Relaxed structures from a DFT study of the ligand transfer F* + TiCl4 → Cl* + TiFCl3, which hands Cl to a top Hf atom (originally bonded to 5 F and 3 O; already with 2 Cl in place of as many F; already 2.8 Å from its original site) on fluorinated monoclinic HfO2(-111), with 18.3 F per nm²

They can include metastable forms and reference structures, such as a clean host or a free molecule. Learned potentials proposed many of the starting structures, and made any amorphous part.

A slab (Cl6F46Hf36O48Ti), relaxed in r2SCAN+rVV10 with the first 48 atoms held:
137
Lattice="11.8704 0 0 -4.9449 11.0328 0 0 0 30" pbc="T T F"
F 9.338 1.95 6.002
F 3.736 5.632 6
F -1.868 9.308 6
F 6.496 1.331 6.55
F 0.893 5.012 6.549
F 7.156 8.689 6.55
F 2.478 2.904 6.79
F 8.741 6.584 6.793
F 3.136 10.257 6.793
F -0.059 2.375 6.91
F 6.208 6.051 6.912
F 0.603 9.726 6.913
F 7.902 3.656 7.112
F 2.297 7.333 7.113
F -3.308 11.009 7.113
F 10.588 0.273 7.436
F 4.982 3.952 7.436
F -0.624 7.63 7.437
O 4.238 0.622 7.831
Hf 9.644 2.478 7.787
O -1.368 4.301 7.831
Hf 4.039 6.155 7.787
O 4.898 7.978 7.832
Hf -1.566 9.832 7.787
Hf 6.326 0.195 8.047
Hf 0.721 3.875 8.045
Hf 6.986 7.552 8.046
Hf 3.796 2.488 8.232
Hf -1.809 6.166 8.234
Hf 4.457 9.844 8.233
F 8.348 0.873 8.5
F 2.743 4.551 8.499
F -2.862 8.229 8.502
Hf 0.484 0.349 8.714
Hf 6.749 4.027 8.713
Hf 1.143 7.705 8.713
F 1.806 2.053 8.871
O 5.873 2.157 8.941
F 8.072 5.729 8.873
O 0.267 5.835 8.941
F 2.467 9.407 8.875
O 6.533 9.512 8.942
O -0.677 2.062 9.205
O 5.588 5.74 9.205
O -0.017 9.419 9.206
O 8.494 3.226 9.455
O 2.889 6.904 9.455
O -2.716 10.583 9.456
O 3.788 2.918 10.196
O -1.78 6.589 10.168
O 4.49 10.296 10.158
O 6.584 0.216 10.463
O 0.997 3.855 10.509
O 7.284 7.574 10.474
O 0.215 0.258 10.803
O 6.478 3.938 10.824
O 0.866 7.611 10.814
Hf 5.462 2.002 11.116
Hf -0.077 5.651 11.118
Hf 6.15 9.321 11.09
O 4.874 7.766 11.161
O 4.191 0.431 11.276
Hf -0.282 2.304 11.251
O -1.383 4.089 11.315
Hf 5.977 6.001 11.292
Hf 0.381 9.673 11.274
Hf 8.535 3.505 11.518
Hf 2.935 7.134 11.516
Hf -2.682 10.859 11.5
O 9.638 1.694 11.594
O 4.051 5.345 11.569
O -1.568 9.066 11.562
Hf 8.35 0.104 11.683
Hf -2.841 7.476 11.697
Hf 2.749 3.791 11.822
O 8.038 5.566 11.974
O 2.416 9.216 11.952
O 1.733 1.836 12.068
O 7.206 1.891 12.318
O 1.668 5.584 12.3
O -3.959 9.27 12.337
O -1.182 6.537 12.638
O 5.094 10.151 12.633
O 4.433 2.835 12.736
F -0.259 2.552 13.326
O 6.018 6.348 13.343
O 0.527 10.088 13.314
O 3.469 7.559 13.506
O 8.562 3.681 13.583
O -2.307 10.971 13.678
O -3.237 7.328 13.847
O 3.093 11.026 13.805
F 0.831 7.499 13.948
O 2.291 3.604 14.008
Hf 7.723 5.462 14.097
Hf 2.245 9.103 14.082
O 0.167 0.022 14.174
Hf 1.379 1.654 14.257
F -0.054 5.02 14.306
Hf 7.711 2.013 14.441
F 6.292 3.788 14.356
Hf -3.517 9.337 14.495
Hf -1.194 6.875 14.608
Hf 5.169 10.79 14.572
F 5.637 1.383 14.684
O -1.443 8.876 14.721
Hf 4.3 3.349 14.762
F 6.317 8.734 14.792
O 9.65 1.646 14.916
O 3.906 5.284 14.931
Hf -0.594 10.673 14.892
Hf 1.786 5.528 14.995
Hf 4.841 7.055 15.023
F 3.273 1.597 15.334
F 3.984 9.248 15.343
F 9.408 5.479 15.357
F 6.609 5.98 15.705
F 2.571 7.295 15.733
F 1.14 9.717 15.686
F 0.573 2.193 15.887
F 0.15 6.578 16.101
F -3.231 10.73 16.083
F 7.66 0.873 16.234
F 8.067 3.208 16.19
F 4.957 3.164 16.54
F 1.873 4.525 16.567
F 10.379 0.074 16.671
Cl -3.25 8.069 16.762
F 4.934 7.414 16.881
F -0.922 10.477 16.863
Hf 9.398 1.856 17.091
Cl -1.158 3.614 17.814
Ti -2.642 10.351 18.072
Cl 2.646 1.42 18.546
Cl 7.215 10.175 18.898
Cl 8.557 1.145 19.122
Cl -1.474 9.221 19.513

A slab (Cl6F46Hf36O48Ti), relaxed in r2SCAN+rVV10 with the first 48 atoms held:
137
Lattice="11.8704 0 0 -4.9449 11.0328 0 0 0 30" pbc="T T F"
F 9.338 1.95 6.002
F 3.736 5.632 6
F -1.868 9.308 6
F 6.496 1.331 6.55
F 0.893 5.012 6.549
F 7.156 8.689 6.55
F 2.478 2.904 6.79
F 8.741 6.584 6.793
F 3.136 10.257 6.793
F -0.059 2.375 6.91
F 6.208 6.051 6.912
F 0.603 9.726 6.913
F 7.902 3.656 7.112
F 2.297 7.333 7.113
F -3.308 11.009 7.113
F 10.588 0.273 7.436
F 4.982 3.952 7.436
F -0.624 7.63 7.437
O 4.238 0.622 7.831
Hf 9.644 2.478 7.787
O -1.368 4.301 7.831
Hf 4.039 6.155 7.787
O 4.898 7.978 7.832
Hf -1.566 9.832 7.787
Hf 6.326 0.195 8.047
Hf 0.721 3.875 8.045
Hf 6.986 7.552 8.046
Hf 3.796 2.488 8.232
Hf -1.809 6.166 8.234
Hf 4.457 9.844 8.233
F 8.348 0.873 8.5
F 2.743 4.551 8.499
F -2.862 8.229 8.502
Hf 0.484 0.349 8.714
Hf 6.749 4.027 8.713
Hf 1.143 7.705 8.713
F 1.806 2.053 8.871
O 5.873 2.157 8.941
F 8.072 5.729 8.873
O 0.267 5.835 8.941
F 2.467 9.407 8.875
O 6.533 9.512 8.942
O -0.677 2.062 9.205
O 5.588 5.74 9.205
O -0.017 9.419 9.206
O 8.494 3.226 9.455
O 2.889 6.904 9.455
O -2.716 10.583 9.456
O 3.787 2.922 10.184
O -1.799 6.561 10.176
O 4.486 10.288 10.162
O 6.584 0.219 10.462
O 0.985 3.849 10.49
O 7.283 7.556 10.485
O 0.211 0.253 10.807
O 6.482 3.941 10.82
O 0.867 7.615 10.812
Hf 5.46 1.994 11.101
Hf -0.078 5.648 11.104
Hf 6.16 9.324 11.101
O 4.878 7.772 11.191
O 4.188 0.427 11.256
Hf -0.286 2.299 11.251
Hf 5.978 5.992 11.289
Hf 0.359 9.681 11.293
O -1.372 4.082 11.371
Hf 8.531 3.5 11.526
Hf 2.928 7.133 11.495
O -1.582 9.048 11.543
Hf -2.687 10.846 11.521
O 9.623 1.697 11.555
O 4.049 5.353 11.558
Hf 8.349 0.122 11.67
Hf -2.85 7.472 11.721
Hf 2.737 3.79 11.799
O 2.412 9.233 11.942
O 8.031 5.539 12.034
O 1.707 1.848 12.068
O 7.208 1.9 12.315
O 1.671 5.586 12.272
O -3.972 9.257 12.344
O -1.143 6.559 12.627
O 5.114 10.23 12.641
O 4.409 2.833 12.683
O 0.467 10.034 13.349
F -0.359 2.316 13.362
O 6.01 6.322 13.35
O 3.464 7.578 13.499
O 8.629 3.623 13.616
O -2.297 10.947 13.622
O 8.036 0.028 13.824
O -3.211 7.289 13.862
O 2.274 3.59 13.972
F 0.909 7.423 14.01
Hf 2.188 9.146 14.035
F 6.288 3.779 14.165
Hf 7.738 5.416 14.153
Hf 1.41 1.598 14.257
F -0.045 4.953 14.279
O -4.741 10.987 14.384
Hf 7.684 1.999 14.465
F 6.203 8.656 14.541
F 5.617 1.372 14.569
Hf -1.144 6.831 14.589
Hf -3.501 9.297 14.587
Hf 5.18 10.76 14.598
Hf 4.325 3.312 14.69
O 3.924 5.25 14.817
Hf 4.816 7.025 14.896
O -1.425 8.772 14.901
Hf 1.805 5.448 14.995
Hf -0.665 10.648 15.099
F 3.277 1.667 15.308
F 3.897 9.251 15.336
O 9.53 1.481 15.355
F -2.461 5.532 15.426
F 6.489 5.913 15.71
F 1.146 9.586 15.7
F 2.736 7.125 15.831
F 0.668 2.191 15.899
F 7.93 3.485 16.031
F -2.692 10.662 15.955
F 0.199 6.473 16.107
F 7.371 1.143 16.399
F 5.108 3.249 16.43
F 1.98 4.45 16.568
F 5.748 10.2 16.567
Cl 8.076 8.214 16.764
F 4.611 0.092 16.9
F 5.074 7.704 16.925
Hf 8.941 2.246 17.357
Cl -1.266 3.807 17.708
Ti 5.051 9.232 18.066
Cl 2.936 9.098 18.445
Cl 10.051 0.498 18.848
Cl 7.468 2.731 19.074
Cl 6.092 8.463 19.777

A slab (Cl6F46Hf36O48Ti), relaxed in r2SCAN+rVV10 with the first 48 atoms held:
137
Lattice="11.8704 0 0 -4.9449 11.0328 0 0 0 30" pbc="T T F"
F 9.338 1.95 6.002
F 3.736 5.632 6
F -1.868 9.308 6
F 6.496 1.331 6.55
F 0.893 5.012 6.549
F 7.156 8.689 6.55
F 2.478 2.904 6.79
F 8.741 6.584 6.793
F 3.136 10.257 6.793
F -0.059 2.375 6.91
F 6.208 6.051 6.912
F 0.603 9.726 6.913
F 7.902 3.656 7.112
F 2.297 7.333 7.113
F -3.308 11.009 7.113
F 10.588 0.273 7.436
F 4.982 3.952 7.436
F -0.624 7.63 7.437
O 4.238 0.622 7.831
Hf 9.644 2.478 7.787
O -1.368 4.301 7.831
Hf 4.039 6.155 7.787
O 4.898 7.978 7.832
Hf -1.566 9.832 7.787
Hf 6.326 0.195 8.047
Hf 0.721 3.875 8.045
Hf 6.986 7.552 8.046
Hf 3.796 2.488 8.232
Hf -1.809 6.166 8.234
Hf 4.457 9.844 8.233
F 8.348 0.873 8.5
F 2.743 4.551 8.499
F -2.862 8.229 8.502
Hf 0.484 0.349 8.714
Hf 6.749 4.027 8.713
Hf 1.143 7.705 8.713
F 1.806 2.053 8.871
O 5.873 2.157 8.941
F 8.072 5.729 8.873
O 0.267 5.835 8.941
F 2.467 9.407 8.875
O 6.533 9.512 8.942
O -0.677 2.062 9.205
O 5.588 5.74 9.205
O -0.017 9.419 9.206
O 8.494 3.226 9.455
O 2.889 6.904 9.455
O -2.716 10.583 9.456
O 3.788 2.918 10.196
O -1.78 6.589 10.169
O 4.491 10.297 10.158
O 6.584 0.216 10.463
O 0.998 3.856 10.51
O 7.285 7.574 10.474
O 0.215 0.258 10.803
O 6.478 3.938 10.824
O 0.866 7.611 10.814
Hf 5.462 2.002 11.116
Hf -0.078 5.652 11.119
Hf 6.15 9.321 11.09
O 4.873 7.766 11.161
O 4.191 0.431 11.276
Hf -0.282 2.304 11.25
O -1.383 4.089 11.315
Hf 5.976 6.001 11.291
Hf 0.381 9.673 11.274
Hf 8.535 3.505 11.518
Hf 2.935 7.135 11.516
Hf -2.682 10.859 11.499
O 9.638 1.694 11.595
O 4.05 5.345 11.569
O -1.568 9.066 11.563
Hf 8.35 0.104 11.683
Hf -2.84 7.476 11.697
Hf 2.749 3.791 11.822
O 8.038 5.566 11.974
O 2.417 9.216 11.952
O 1.733 1.836 12.066
O 7.206 1.891 12.319
O 1.668 5.584 12.304
O -3.959 9.27 12.337
O -1.182 6.537 12.64
O 5.095 10.15 12.633
O 4.433 2.835 12.736
F -0.259 2.553 13.326
O 6.018 6.349 13.343
O 0.529 10.09 13.314
O 3.468 7.558 13.506
O 8.561 3.68 13.582
O -2.307 10.972 13.677
O -3.238 7.328 13.847
O 3.093 11.026 13.805
F 0.831 7.5 13.947
O 2.292 3.603 14.006
Hf 7.722 5.461 14.096
Hf 2.246 9.103 14.082
O 0.167 0.023 14.172
Hf 1.379 1.655 14.256
F -0.057 5.02 14.307
Hf 7.711 2.013 14.441
F 6.292 3.788 14.357
Hf -3.516 9.338 14.494
Hf -1.196 6.875 14.611
Hf 5.17 10.79 14.572
F 5.637 1.384 14.685
O -1.442 8.878 14.716
Hf 4.299 3.349 14.762
F 6.319 8.735 14.796
O 9.65 1.646 14.916
O 3.907 5.285 14.927
Hf -0.594 10.674 14.891
Hf 1.787 5.533 14.984
Hf 4.842 7.056 15.023
F 3.271 1.597 15.335
F 3.986 9.248 15.341
F 9.406 5.475 15.356
F 6.609 5.981 15.704
F 2.572 7.297 15.732
F 1.14 9.718 15.685
F 0.574 2.19 15.887
F 0.15 6.581 16.099
F -3.233 10.723 16.084
F 7.66 0.872 16.233
F 8.068 3.208 16.191
F 4.955 3.165 16.541
F 1.872 4.528 16.557
F 10.379 0.073 16.671
Cl -3.237 8.06 16.758
F 4.933 7.413 16.882
F -0.923 10.476 16.862
Hf 9.398 1.855 17.091
Cl -1.154 3.61 17.815
Ti -2.64 10.345 18.073
Cl 2.64 1.414 18.55
Cl 7.216 10.158 18.893
Cl 8.555 1.146 19.122
Cl -1.47 9.216 19.514

A slab (Cl6F46Hf36O48Ti), relaxed in r2SCAN+rVV10 with the first 48 atoms held:
137
Lattice="11.8704 0 0 -4.9449 11.0328 0 0 0 30" pbc="T T F"
F 9.338 1.95 6.002
F 3.736 5.632 6
F -1.868 9.308 6
F 6.496 1.331 6.55
F 0.893 5.012 6.549
F 7.156 8.689 6.55
F 2.478 2.904 6.79
F 8.741 6.584 6.793
F 3.136 10.257 6.793
F -0.059 2.375 6.91
F 6.208 6.051 6.912
F 0.603 9.726 6.913
F 7.902 3.656 7.112
F 2.297 7.333 7.113
F -3.308 11.009 7.113
F 10.588 0.273 7.436
F 4.982 3.952 7.436
F -0.624 7.63 7.437
O 4.238 0.622 7.831
Hf 9.644 2.478 7.787
O -1.368 4.301 7.831
Hf 4.039 6.155 7.787
O 4.898 7.978 7.832
Hf -1.566 9.832 7.787
Hf 6.326 0.195 8.047
Hf 0.721 3.875 8.045
Hf 6.986 7.552 8.046
Hf 3.796 2.488 8.232
Hf -1.809 6.166 8.234
Hf 4.457 9.844 8.233
F 8.348 0.873 8.5
F 2.743 4.551 8.499
F -2.862 8.229 8.502
Hf 0.484 0.349 8.714
Hf 6.749 4.027 8.713
Hf 1.143 7.705 8.713
F 1.806 2.053 8.871
O 5.873 2.157 8.941
F 8.072 5.729 8.873
O 0.267 5.835 8.941
F 2.467 9.407 8.875
O 6.533 9.512 8.942
O -0.677 2.062 9.205
O 5.588 5.74 9.205
O -0.017 9.419 9.206
O 8.494 3.226 9.455
O 2.889 6.904 9.455
O -2.716 10.583 9.456
O 3.788 2.922 10.188
O -1.797 6.566 10.175
O 4.486 10.294 10.154
O 6.583 0.22 10.464
O 0.986 3.846 10.492
O 7.284 7.554 10.479
O 0.213 0.257 10.807
O 6.485 3.943 10.821
O 0.865 7.615 10.812
Hf 5.463 1.999 11.108
Hf -0.079 5.646 11.104
Hf 6.16 9.319 11.085
O 4.877 7.768 11.186
O 4.192 0.43 11.262
Hf -0.28 2.3 11.257
Hf 5.975 5.992 11.287
Hf 0.36 9.68 11.296
O -1.375 4.083 11.361
Hf 8.534 3.499 11.532
Hf 2.924 7.131 11.497
O -1.579 9.047 11.542
Hf -2.684 10.851 11.516
O 9.632 1.696 11.579
O 4.047 5.352 11.558
Hf 8.343 0.124 11.666
Hf -2.847 7.473 11.716
Hf 2.74 3.791 11.808
O 2.409 9.232 11.948
O 8.033 5.548 12.031
O 1.724 1.846 12.075
O 7.212 1.907 12.321
O 1.666 5.582 12.261
O -3.968 9.255 12.331
O -1.153 6.555 12.635
O 5.095 10.201 12.605
O 4.427 2.846 12.696
F -0.314 2.396 13.36
O 5.999 6.302 13.352
O 0.457 10.019 13.358
O 3.448 7.55 13.5
O 8.63 3.639 13.628
O -2.285 10.924 13.612
O 8.039 0.026 13.817
O -3.215 7.312 13.879
O 2.291 3.606 13.993
F 0.895 7.428 14.014
Hf 2.19 9.135 14.042
Hf 7.742 5.431 14.14
F 6.311 3.781 14.231
Hf 1.42 1.604 14.267
F -0.036 4.971 14.302
O -4.749 11.013 14.271
Hf 7.706 1.999 14.493
F 6.234 8.649 14.498
Hf 5.175 10.758 14.54
F 5.644 1.367 14.601
Hf -1.144 6.838 14.596
Hf -3.517 9.33 14.55
Hf 4.341 3.323 14.707
O 3.935 5.258 14.89
Hf 4.819 7.037 14.906
Hf 1.81 5.457 15.04
O -1.468 8.774 14.976
Hf -0.665 10.641 15.102
O 9.595 1.495 15.293
F 3.299 1.663 15.285
F 3.927 9.224 15.286
F -2.475 5.563 15.446
F 6.537 5.957 15.711
F 1.147 9.594 15.703
F 2.72 7.155 15.837
F 0.652 2.179 15.903
F -2.76 10.73 15.913
F 7.982 3.388 16.106
F 0.192 6.495 16.123
F 7.485 1.037 16.378
F 5.782 10.243 16.437
F 5.09 3.219 16.459
F 1.95 4.461 16.613
F 4.562 0.063 16.914
F 5.124 7.696 16.899
Cl 7.94 8.4 16.885
Hf 9.108 2.113 17.341
Cl -1.313 3.865 17.737
Ti 5.499 9.218 18.051
Cl 3.374 9.287 18.495
Cl 10.632 0.537 18.731
Cl 7.665 2.272 19.141
Cl 6.398 8.441 19.85

A slab (Cl6F46Hf36O48Ti), relaxed in r2SCAN+rVV10 with the first 48 atoms held:
137
Lattice="11.8704 0 0 -4.9449 11.0328 0 0 0 30" pbc="T T F"
F 9.338 1.95 6.002
F 3.736 5.632 6
F -1.868 9.308 6
F 6.496 1.331 6.55
F 0.893 5.012 6.549
F 7.156 8.689 6.55
F 2.478 2.904 6.79
F 8.741 6.584 6.793
F 3.136 10.257 6.793
F -0.059 2.375 6.91
F 6.208 6.051 6.912
F 0.603 9.726 6.913
F 7.902 3.656 7.112
F 2.297 7.333 7.113
F -3.308 11.009 7.113
F 10.588 0.273 7.436
F 4.982 3.952 7.436
F -0.624 7.63 7.437
O 4.238 0.622 7.831
Hf 9.644 2.478 7.787
O -1.368 4.301 7.831
Hf 4.039 6.155 7.787
O 4.898 7.978 7.832
Hf -1.566 9.832 7.787
Hf 6.326 0.195 8.047
Hf 0.721 3.875 8.045
Hf 6.986 7.552 8.046
Hf 3.796 2.488 8.232
Hf -1.809 6.166 8.234
Hf 4.457 9.844 8.233
F 8.348 0.873 8.5
F 2.743 4.551 8.499
F -2.862 8.229 8.502
Hf 0.484 0.349 8.714
Hf 6.749 4.027 8.713
Hf 1.143 7.705 8.713
F 1.806 2.053 8.871
O 5.873 2.157 8.941
F 8.072 5.729 8.873
O 0.267 5.835 8.941
F 2.467 9.407 8.875
O 6.533 9.512 8.942
O -0.677 2.062 9.205
O 5.588 5.74 9.205
O -0.017 9.419 9.206
O 8.494 3.226 9.455
O 2.889 6.904 9.455
O -2.716 10.583 9.456
O 3.78 2.897 10.2
O -1.784 6.6 10.154
O 4.48 10.286 10.165
O 6.584 0.211 10.476
O 0.988 3.799 10.502
O 7.281 7.566 10.463
O 0.232 0.278 10.799
O 6.488 3.931 10.821
O 0.852 7.628 10.803
Hf 5.477 1.997 11.111
Hf -0.071 5.636 11.096
Hf 6.136 9.32 11.079
O 4.89 7.76 11.189
O 4.183 0.438 11.298
Hf -0.287 2.294 11.264
O -1.383 4.08 11.319
Hf 5.977 5.987 11.298
Hf 0.38 9.668 11.28
Hf 8.539 3.495 11.523
Hf 2.927 7.13 11.516
Hf -2.683 10.88 11.507
O 9.631 1.689 11.576
O 4.064 5.339 11.564
O -1.584 9.079 11.595
Hf 8.351 0.096 11.709
Hf -2.845 7.471 11.665
Hf 2.759 3.799 11.825
O 8.04 5.563 11.984
O 2.41 9.212 11.966
O 1.685 5.582 12.141
O 1.71 1.824 12.205
O 7.224 1.886 12.335
O -3.987 9.29 12.297
O -1.209 6.521 12.593
O 5.141 10.202 12.647
O 4.498 2.865 12.708
O 0.505 10.091 13.313
F -0.336 2.513 13.365
O 5.985 6.22 13.369
O 3.498 7.571 13.5
O 8.604 3.666 13.607
O -3.234 7.329 13.84
O -2.362 10.923 13.761
O 3.098 10.992 13.825
F 0.753 7.606 13.865
O 2.389 3.636 13.986
Hf 7.751 5.457 14.104
Hf 2.214 9.051 14.097
F 0.096 5.135 14.165
O 0.174 0.051 14.383
Hf 1.294 1.755 14.382
F 6.37 3.782 14.447
Hf -3.537 9.317 14.394
Hf 7.752 1.985 14.464
Hf -1.11 6.862 14.548
F 5.667 1.356 14.637
Hf 5.144 10.7 14.628
Hf 4.383 3.322 14.724
F 6.245 8.679 14.673
O -1.501 8.825 14.846
Hf -0.606 10.653 14.891
O 9.654 1.558 15.025
Hf 4.79 6.981 15.023
O 3.886 5.206 15.128
F 3.314 1.612 15.197
Hf 1.748 5.182 15.442
F -2.425 5.551 15.385
F 3.904 9.19 15.389
F 0.674 3.231 15.617
F 6.694 6.088 15.715
F 2.44 7.153 15.655
F 1.07 9.671 15.713
F 0.118 6.393 16.147
F 7.558 0.808 16.24
F 8.074 3.127 16.255
F -3.692 9.259 16.357
F 4.961 3.021 16.522
F -1.208 10.603 16.792
F 5.254 10.94 16.784
F 4.866 7.392 16.871
Cl 1.27 0.996 17.035
Hf 9.242 1.675 17.221
F 2.115 4.616 17.179
Cl -1.199 3.331 17.976
Cl -1.783 8.042 18.175
Ti -2.765 10.042 18.159
Cl 8.267 1.021 19.207
Cl 7.237 9.617 19.195
Cl 3.258 0.081 19.709

A slab (Cl3F45Hf36O48), relaxed in r2SCAN+rVV10 with the first 48 atoms held:
132
Lattice="11.8704 0 0 -4.9449 11.0328 0 0 0 30" pbc="T T F"
F 9.338 1.95 6.002
F 3.736 5.632 6
F -1.868 9.308 6
F 6.496 1.331 6.55
F 0.893 5.012 6.549
F 7.156 8.689 6.55
F 2.478 2.904 6.79
F 8.741 6.584 6.793
F 3.136 10.257 6.793
F -0.059 2.375 6.91
F 6.208 6.051 6.912
F 0.603 9.726 6.913
F 7.902 3.656 7.112
F 2.297 7.333 7.113
F -3.308 11.009 7.113
F 10.588 0.273 7.436
F 4.982 3.952 7.436
F -0.624 7.63 7.437
O 4.238 0.622 7.831
Hf 9.644 2.478 7.787
O -1.368 4.301 7.831
Hf 4.039 6.155 7.787
O 4.898 7.978 7.832
Hf -1.566 9.832 7.787
Hf 6.326 0.195 8.047
Hf 0.721 3.875 8.045
Hf 6.986 7.552 8.046
Hf 3.796 2.488 8.232
Hf -1.809 6.166 8.234
Hf 4.457 9.844 8.233
F 8.348 0.873 8.5
F 2.743 4.551 8.499
F -2.862 8.229 8.502
Hf 0.484 0.349 8.714
Hf 6.749 4.027 8.713
Hf 1.143 7.705 8.713
F 1.806 2.053 8.871
O 5.873 2.157 8.941
F 8.072 5.729 8.873
O 0.267 5.835 8.941
F 2.467 9.407 8.875
O 6.533 9.512 8.942
O -0.677 2.062 9.205
O 5.588 5.74 9.205
O -0.017 9.419 9.206
O 8.494 3.226 9.455
O 2.889 6.904 9.455
O -2.716 10.583 9.456
O 3.779 2.887 10.201
O -1.774 6.596 10.16
O 4.48 10.294 10.161
O 6.58 0.215 10.481
O 1.003 3.844 10.516
O 7.272 7.561 10.457
O 0.219 0.271 10.79
O 6.478 3.931 10.826
O 0.87 7.61 10.817
Hf 5.47 2.001 11.134
Hf -0.072 5.644 11.108
Hf 6.141 9.325 11.078
Hf -0.295 2.303 11.238
O 4.881 7.765 11.2
O 4.195 0.428 11.334
O -1.386 4.092 11.305
Hf 5.976 5.99 11.291
Hf 0.39 9.67 11.301
Hf 8.528 3.498 11.533
O 4.035 5.347 11.526
Hf 2.933 7.138 11.515
Hf -2.676 10.849 11.491
O 9.632 1.698 11.571
O -1.57 9.064 11.583
Hf 8.351 0.113 11.71
Hf -2.851 7.468 11.67
Hf 2.765 3.796 11.819
O 8.046 5.566 11.965
O 2.437 9.218 11.955
O 1.712 1.804 12.12
O 7.206 1.885 12.346
O 1.668 5.583 12.313
O -3.966 9.286 12.266
O -1.177 6.536 12.608
O 5.129 10.198 12.637
O 4.446 2.886 12.73
F -0.317 2.542 13.315
O 5.999 6.234 13.345
O 0.509 9.987 13.342
O 3.448 7.523 13.513
O 8.575 3.685 13.594
O -3.237 7.32 13.826
O -2.322 10.965 13.802
O 3.094 11.004 13.835
F 0.85 7.459 13.92
O 2.269 3.602 13.958
Hf 7.723 5.444 14.099
Hf 2.238 9.09 14.089
Hf 1.334 1.69 14.235
O 0.206 0.013 14.291
F -0.066 4.982 14.287
Hf -3.52 9.307 14.437
Hf 7.705 1.985 14.532
F 6.326 3.735 14.513
F 5.471 1.365 14.571
Hf -1.157 6.855 14.566
F 6.259 8.649 14.591
Hf 5.178 10.725 14.608
Hf 4.269 3.299 14.791
O 9.674 1.579 14.948
O 3.932 5.246 14.901
Hf 1.813 5.534 14.903
O -1.492 8.802 14.9
Hf 4.84 7.03 15.032
Hf -0.592 10.625 15.007
F 3.062 1.687 15.437
F -2.483 5.61 15.433
F 3.972 9.202 15.354
F 6.679 6.074 15.714
F 2.603 7.243 15.746
F 1.136 9.633 15.723
F 0.261 2.215 15.853
F 0.202 6.563 16.047
F 7.365 1.034 16.188
F 8.392 3.307 16.155
F -3.719 9.315 16.317
F 1.915 4.449 16.437
F 4.911 3.117 16.568
Hf 10.015 2.322 16.928
F 4.94 7.387 16.887
F -0.952 10.768 16.852
Cl 5.737 10.888 17.088
Cl -0.811 4.216 17.736
Cl 8.884 1.88 18.889

A slab (Cl6F46Hf36O48Ti), relaxed in r2SCAN+rVV10 with the first 48 atoms held:
137
Lattice="11.8704 0 0 -4.9449 11.0328 0 0 0 30" pbc="T T F"
F 9.338 1.95 6.002
F 3.736 5.632 6
F -1.868 9.308 6
F 6.496 1.331 6.55
F 0.893 5.012 6.549
F 7.156 8.689 6.55
F 2.478 2.904 6.79
F 8.741 6.584 6.793
F 3.136 10.257 6.793
F -0.059 2.375 6.91
F 6.208 6.051 6.912
F 0.603 9.726 6.913
F 7.902 3.656 7.112
F 2.297 7.333 7.113
F -3.308 11.009 7.113
F 10.588 0.273 7.436
F 4.982 3.952 7.436
F -0.624 7.63 7.437
O 4.238 0.622 7.831
Hf 9.644 2.478 7.787
O -1.368 4.301 7.831
Hf 4.039 6.155 7.787
O 4.898 7.978 7.832
Hf -1.566 9.832 7.787
Hf 6.326 0.195 8.047
Hf 0.721 3.875 8.045
Hf 6.986 7.552 8.046
Hf 3.796 2.488 8.232
Hf -1.809 6.166 8.234
Hf 4.457 9.844 8.233
F 8.348 0.873 8.5
F 2.743 4.551 8.499
F -2.862 8.229 8.502
Hf 0.484 0.349 8.714
Hf 6.749 4.027 8.713
Hf 1.143 7.705 8.713
F 1.806 2.053 8.871
O 5.873 2.157 8.941
F 8.072 5.729 8.873
O 0.267 5.835 8.941
F 2.467 9.407 8.875
O 6.533 9.512 8.942
O -0.677 2.062 9.205
O 5.588 5.74 9.205
O -0.017 9.419 9.206
O 8.494 3.226 9.455
O 2.889 6.904 9.455
O -2.716 10.583 9.456
O 3.79 2.899 10.186
O -1.791 6.583 10.17
O 4.477 10.283 10.166
O 6.585 0.21 10.488
O 0.987 3.834 10.474
O 7.276 7.564 10.486
O 0.223 0.263 10.798
O 6.475 3.932 10.823
O 0.866 7.619 10.809
Hf 5.488 1.99 11.108
Hf -0.078 5.644 11.1
Hf 6.13 9.331 11.1
Hf -0.29 2.301 11.241
O 4.877 7.763 11.226
O 4.201 0.423 11.319
O -1.378 4.092 11.32
Hf 5.981 5.991 11.314
Hf 0.383 9.66 11.286
O 9.639 1.704 11.549
Hf 8.532 3.507 11.524
Hf 2.931 7.119 11.512
Hf -2.671 10.855 11.489
O 4.052 5.334 11.56
O -1.586 9.058 11.557
Hf 8.369 0.123 11.725
Hf -2.847 7.45 11.697
Hf 2.73 3.795 11.778
O 8.027 5.555 12.004
O 2.447 9.204 11.957
O 1.729 1.83 12.087
O 1.661 5.577 12.219
O 7.238 1.906 12.324
O -3.96 9.283 12.304
O -1.142 6.554 12.638
O 5.132 10.241 12.645
O 4.387 2.826 12.681
F -0.296 2.517 13.325
O 0.454 9.896 13.33
O 5.998 6.286 13.377
O 8.651 3.695 13.589
O 3.417 7.46 13.559
O -2.318 10.937 13.782
O 3.034 11.001 13.843
O -3.23 7.284 13.855
O 2.327 3.651 13.984
Hf 2.233 9.104 14.047
F 6.243 3.798 14.097
F 0.912 7.413 14.078
Hf 7.73 5.402 14.168
Hf 1.352 1.694 14.26
F 0.028 5.005 14.33
O 0.235 0.005 14.378
F 6.244 8.628 14.434
Hf -3.538 9.288 14.406
F 5.536 1.328 14.498
Hf 7.829 2.034 14.501
Hf 4.329 3.279 14.645
Hf -1.126 6.84 14.608
Hf 5.178 10.771 14.658
O 9.639 1.564 14.932
O -1.531 8.791 14.944
O 4.01 5.199 15.031
Hf 4.864 7.041 15.005
Hf -0.599 10.631 14.979
Hf 1.866 5.484 15.116
F 3.932 9.18 15.307
F 3.215 1.669 15.363
F -2.451 5.587 15.469
F 6.606 6.006 15.747
F 1.167 9.705 15.706
F 0.63 2.307 15.886
F 7.726 3.606 15.969
F 2.792 7.128 15.953
F 0.191 6.519 16.157
F 7.247 1.256 16.329
F -3.974 9.057 16.312
F 5.221 2.988 16.443
F 5.689 10.4 16.581
F 1.936 4.463 16.668
F 5.411 7.847 16.796
F -1.056 10.708 16.812
Hf 6.896 2.739 17.856
Ti 6.512 9.212 18.018
Cl 9.078 2.65 18.628
Cl -4.191 10.948 18.662
Cl 6.079 4.713 18.76
Cl 7.723 7.601 18.857
Cl 5.801 1.13 19.093
Cl 4.806 9.318 19.361
